Calculated properties

reaction Ru(EtCp)(dmpd)* → Ru(dmpd)* + (EtCp)* on Ru(0001) precovered with 3.8 NH per nm², 1.59 nm² cell, dmpd: 2,4-dimethylpentadienyl by harmonic transition-state theory on rev-vdW-DF2 (remark: this method missed its lab check on clean surfaces' barriers; the saddle is mainly another motion than the bond's breaking; may be too fast, as any rise to the separated fragments isn't counted) => log10 of the forward rate constant in s⁻¹ (200 °C) 1.8, log10 of the forward rate constant in s⁻¹ (300 °C) 3.8, log10 of the forward rate constant in s⁻¹ (400 °C) 5.2
the reaction NH3* → NH2* + H* on Mo(110) by harmonic transition-state theory on rev-vdW-DF2 (remark: this method missed its lab check on barriers) => log10 of the forward rate constant in s⁻¹ (200 °C) 5.8, log10 of the forward rate constant in s⁻¹ (300 °C) 6.9, log10 of the forward rate constant in s⁻¹ (400 °C) 7.7, log10 of the backward rate constant in s⁻¹ (300 °C, per site at unit coverages) -0.5, log10 of the reaction probability per collision from the gas (300 °C) -0.1